First-principles data

[LDA on r2SCAN+rVV10 geometries] a shorted capacitor of polar (Pca21) Hf0.5Zr0.5O2 (001) between Ti-ended TiN(111) electrodes, 8 cation planes thick, ordered alloy, rock-salt TiN strained to fit the film, abrupt single-domain model, polarization counted from cubic fluorite, with Ta in place of the metal of the electrode's first plane at its top interface, polarized away from the top interface (remark: not checked against measurements; the film became distorted at an interface; the reference film became distorted at an interface): change of the top interface's conduction-band barrier relative to the unmodified interface = 0.03 eV
[TASK on r2SCAN+rVV10 geometries] Ru/o-Hf0.5Zr0.5O2/Ru stack in short circuit ((111)-oriented Pca2_1 film, (0001)-oriented metal), 6 cation planes thick, ordered alloy, hcp Ru strained to fit the film, abrupt single-domain model, polarization relative to cubic fluorite, Al replacing the metal in the top electrode's first plane, P pointing toward the top interface (remark: not checked against measurements): change of the top interface's conduction-band barrier relative to the unmodified interface = -0.66 eV